[RPBE//rev-vdW-DF2] reaction 1/2 [RhCl(CO)2]2(g) + 1/4 N2H4(g) → Rh(s) + 2 CO(g) + 1/4 N2(g) + HCl(g) (remark: this method missed its lab check, putting depositions too far uphill): Gibbs free energy of reaction at 200 °C and 1 bar partial pressure of each gas = -0.28 eV